Calculated properties

Formula & Case & Theory & Remark & TS energy shift, covered minus clean surface, gas-referenced [eV] \\
\hline
conversion of adsorbed CH$_{3}$CH(CH$_{3}$)OH to adsorbed CH$_{3}$CH(CH$_{3}$)O plus adsorbed hydrogen on Ru(0001) covered beforehand by 1.3 hfac per nm² & 1.59 nm² cell, hfac: hexafluoroacetylacetonate & RPBE//rev-vdW-DF2 & the barrier may be too high, as the path starts above the reactants' lowest state; the clean surface's cell may differ in width & 0.07 \\
decomposition of surface-bound CH$_{3}$CH$_{2}$I to surface-bound CH$_{2}$CH$_{2}$I and H on Mo(110) with 4.5 coadsorbed N(CH$_{3}$)$_{2}$ per nm² & surface cell area 1.12 nm² & r2SCAN+rVV10//rev-vdW-DF2 & the same calculation in rev-vdW-DF2 missed its lab check on clean surfaces' barriers; the layer rearranges into a higher form than its reference, and a lower one may exist; a lower path, on which other bonds change too, may exist; the clean surface's value is doubtful; a reactant or product has no intact minimum & 1.89 \\